First-principles data

A native Ca interstitial (Ca_i) in Ca3Al2O6 (tricalcium aluminate) (space group I4/mmm) (under the most favorable growth conditions for the defect) was studied in r2SCAN with HSE06 band edges (remark: further charges may be stable), where its formation energy (charge +2, Fermi level at VBM) equals -1.71 eV and its formation energy (charge +1, Fermi level at VBM) equals 1.63 eV. Within r2SCAN + SOC, conduction-band electrons in ordered ZnTe0.8Se0.2 (space group P3m1) (remark: The undoped crystal's own electrons and holes change the coefficient by 10 μV/K or more up to 10¹⁸ per cm³ at 900 K, and the second set's often at heavier doping and lower temperature too. Those values hang on the gap, and on giving electrons and holes the same relaxation time. r2SCAN usually makes a gap too narrow. HSE06 gives these bands a gap of 1.22 eV) is found to have a maximum power factor per unit relaxation time (PF/τ) at 300 K of 1.5 ×10¹⁰ W/(m K² s), a maximum power factor per unit relaxation time (PF/τ) at 600 K of 3.0 ×10¹⁰ W/(m K² s) and a maximum power factor per unit relaxation time (PF/τ) at 900 K of 4.4 ×10¹⁰ W/(m K² s). Holes in Bi8Te9 (space group R-3m) was studied in HSE06 + SOC, where its maximum power factor per unit relaxation time (PF/τ) at 300 K equals 1.6 ×10¹⁰ W/(m K² s) and its maximum power factor per unit relaxation time (PF/τ) at 600 K equals 3.9 ×10¹⁰ W/(m K² s). P-type transport in Ba2Si3O8 (dibarium trisilicate) (space group P21/c) was studied in HSE06 + SOC (remark: The holes are so heavy that they may hop rather than move in bands, which the calculation assumes), where its maximum power factor per unit relaxation time (PF/τ) at 900 K equals 1.5 ×10¹⁰ W/(m K² s). S on Hg's site in beta-HgS (space group F-43m) was studied in HSE06 (remark: further charges may be stable), where its ε(2+/1+) − Ev equals 0.22 eV, its Ec − ε(2+/1+) equals 0.18 eV, its ε(1+/0) − Ev equals 0.39 eV and its Ec − ε(1+/0) equals 0.00 eV. Hf2NbAu (space group P4/mmm) was studied in r2SCAN, where its principal EFG component Vzz at the Au site equals -28.9 ×10²¹ V/m², its ηQ(Au) equals 0.00, its magnitude of the Au quadrupole coupling constant equals 382 MHz and its highest zero-field quadrupole resonance frequency of the Au nuclei equals 191 MHz. Si on V's site in scheelite-type ScVO4 (space group I41/a) (in the growth that favours it most) was studied in r2SCAN with HSE06 band edges, where its formation energy (charge 0, Fermi level at VBM) equals 2.16 eV and its formation energy (charge -1, Fermi level at VBM) equals 3.04 eV. K2LiIrH6 (space group P-3m1) was studied in r2SCAN, where its principal EFG component Vzz at the Ir site equals 0.79 ×10²¹ V/m², its ηQ(Ir) equals 0.00, its magnitude of the Ir quadrupole coupling constant equals 15.6 MHz and its highest zero-field quadrupole resonance frequency of the Ir nuclei equals 7.80 MHz. Within r2SCAN, BaIrZnIn2 (space group P4/mmm) is found to have a magnitude of the Ir quadrupole coupling constant of 77.6 MHz and a highest zero-field quadrupole resonance frequency of the Ir nuclei of 38.8 MHz. F-43m HfPdSn(100) on P4/nmm PbClF(001) was studied in r2SCAN+rVV10 with HSE06 band edges (remark: this method missed its lab check), where its CBO (HfPdSn relative to PbClF) equals -0.57 eV. P-type transport in TaPtTe5 (space group Cmcm) was studied in r2SCAN + SOC (remark: The undoped crystal's own electrons and holes change the coefficient by 10 μV/K or more up to 10²¹ per cm³ at 300 K, up to 10²¹ at 600 K and up to 10²¹ at 900 K, and the second set's often at heavier doping and lower temperature too. Those values hang on the overlap, and on giving electrons and holes the same relaxation time. r2SCAN can close a real gap), where its maximum power factor per unit relaxation time (PF/τ) at 600 K equals 0.43 ×10¹⁰ W/(m K² s) and its maximum power factor per unit relaxation time (PF/τ) at 900 K equals 0.73 ×10¹⁰ W/(m K² s). Within r2SCAN, Ta6Nb2Au (space group C2/m) is found to have a principal EFG component Vzz at the Au site of 3.94 ×10²¹ V/m² and a ηQ(Au) of 0.01.